- Bi2RuFeO6 in R3, +1.6% biaxial strain in the (0001) plane, other dimensions held: DFT (PBE) density of electronic states g(E) within roughly 0.2 eV on either side of the Fermi level 0.756 states/eV per atom, DOS spin polarization near EF 27.96 %, largest local spin magnetic moment μ_spin 3.687 μB, energy relative to the unstrained structure 6.152 meV per atom, average in-plane stress (σxx + σyy)/2 (tensile > 0) 4.769 GPa
- SiCO4 in P21: DFT (PBE) hole effective mass (harmonic mean over directions) 2.570 m0